Calculated properties

We ran PBEsol on WS3 (space group P4/ncc) (P = 6 GPa) and found that its a is 5.864 angstrom, its unit-cell edge length c is 9.251 angstrom, its mass per unit volume is 5.848 g/cc, its ⟨dNN⟩ is 2.168 angstrom, its minimum first-shell distance around S is 2.167 angstrom and its maximum first-shell bond length around sulfur is 2.317 angstrom.
When GaIn4P5 (space group Imm2) (+3% [001] uniaxial strain, lateral dimensions fixed) is calculated with PBE (remark: doubtful: the gap is so narrow that the bands may be inverted), the hole effective mass (harmonic mean over directions) is 0.063 mₑ.
When MoWO6 (space group P21) is calculated with r²SCAN (remark: doubtful), the hole effective mass (harmonic mean over directions) is 1.635 mₑ.
When GePb6C (space group Pm) is calculated with PBEsol, the mean radius of the first coordination shell around the lead site is 3.056 angstrom.
When GaInCdS4 (space group P222) is calculated with r²SCAN (remark: doubtful), the hole effective mass (harmonic mean over directions) is 0.515 mₑ.
We ran PBEsol on PtSr2SO6 (space group C2/m) and found that its θD^el is 333.8 K.
When InBP2 (space group P-4m2) is calculated with PBEsol, the second-order elastic constant C44 is 69.11 GPa.
When TiCrCN (space group Cm) (-1.5% (001) biaxial strain) is calculated with r2SCAN+rVV10, the average DOS within approximately ±0.4 eV of the Fermi level is 0.170 states/eV per atom and the largest local magnetic moment (spin contribution) is 2.240 Bohr magnetons.